Simulation summary

KNaLu2O4 (R-3m) | r²SCANh | calculated band-gap energy: 5.31 eV
Na2Ni2MnCl8 (C2/m) | r²SCAN+U | average volume per atom: 22.6 Å^3/atom
MnGeO3 ilmenite | r²SCAN+U+rVV10 | calculated density: 5.61 g cm⁻³ | formation energy with respect to competing phases: -18 meV/atom; vs observed: MnGeO3 (orthopyroxene (enstatite type), Pbca): density 4.777 g/cm³ (X-ray lattice constants)
FeMoO3 (Pnma) | r²SCAN+U | calculated density: 6.08 g cm⁻³ | formation energy with respect to competing phases: 69 meV/atom
Ag2HgI4 (I-4) | r2SCAN | r2SCAN electronic dielectric constant: 5.23
Li2VO2(PO4) (Pna21), species: HF | r²SCAN+U | energy released on HF uptake: 1.01 eV per molecule | first-step HF uptake by mass: 13.9 %
Ti2VAu (Fm-3m) | r2SCAN | maximum local moment m_max: 1.89 μ_B | spontaneous magnetization: 0.24 T | magnitude of the spin polarisation P at the Fermi energy: 14 % | energy of the lowest non-ferromagnetic order relative to the ferromagnetic state: 83 meV per magnetic atom
Mn2TaSi (Fm-3m) | PBE | shear modulus: 116 GPa | E-modulus: 300 GPa
Be2CrO4H (P-3m1) | r²SCAN+rVV10 | average volume per atom: 7.5 Å^3/atom
TbBi2O4Br (P4/mmm) | r²SCAN+rVV10 (remark: 4f moments left out) | magnetization M: 0.00 μB per atom
Ag3PSe4 (I-42m) | HSE06 | calculated direct band gap: 1.38 eV
FeO (C2/c) | r²SCANh | calculated direct band gap: 1.80 eV | calculated density: 5.95 g cm⁻³; vs observed: FeO (wüstite, NaCl type, Fm-3m): density 5.7 g/cm³ (iron-deficient Fe1-xO)
Li4MnGaSb3 (Pmmn) | r²SCAN+rVV10 | average volume per atom: 22.1 Å^3/atom
NaLi2P (P63/mmc) | r2SCAN | average volume per atom: 18.0 Å^3/atom
CuPdF4 (P21) | r²SCANh | average volume per atom: 12.5 Å^3/atom
MoCoNi3B5 (Amm2), non-spin-polarized | r2SCAN | E_f: -0.27 eV atom⁻¹
Mg2ZnP2 (P3m1) | r2SCAN | r2SCAN electronic dielectric constant: 9.28
KTl (P-62m) | r2SCAN | calculated density: 4.49 g cm⁻³ | formation energy with respect to competing phases: 40 meV/atom | cohesive energy per atom: 1.61 eV atom⁻¹ | DOS(E_F): 0.41 per eV per atom
TlSiTe2 (Pbam) | r2SCAN | magnetization M: 0.00 μB per atom
Ba2FeO3 (P1) | r²SCAN+U | E_f: -2.31 eV atom⁻¹
CdS2O6 (R-3) | r2SCAN | E_f: -1.35 eV atom⁻¹
antiperovskite La3AlN (Pm-3m) | r2SCAN | magnetization M: 0.00 μB per atom
LiErTe2 (P3m1) | r²SCAN+rVV10 | calculated density: 5.85 g cm⁻³
Hg2FeWO6 (C2/m) | r²SCAN+U | E_f: -1.27 eV atom⁻¹
Fr2AgTaSe4 (C2) | r²SCAN+rVV10 | magnetization M: 0.00 μB per atom
KCr2SbO6 (P63/mcm) | r2SCAN | calculated density: 3.85 g cm⁻³ | cohesive energy per atom: 4.81 eV atom⁻¹
Cu3Zn2V2O10 (P-3m1) | r2SCAN | calculated density: 3.27 g cm⁻³ | cohesive energy per atom: 4.77 eV atom⁻¹
Mn3Ni3Ga2 (P-6m2) | r2SCAN | magnetization M: 0.00 μB per atom
YMnCo (Imma) | r2SCAN | average volume per atom: 17.1 Å^3/atom
KCuI4 (Cmcm) | HSE06 | calculated direct band gap: 1.96 eV
pyrochlore Tl2Mn2O7 | r²SCAN+U fit to orders, mean field | mean-field Curie temperature from energy mapping: 211 K
Na3Ir4Ge4 (I-43m) | r2SCAN | calculated density: 8.79 g cm⁻³ | cohesive energy per atom: 4.67 eV atom⁻¹ | DOS(E_F): 0.49 per eV per atom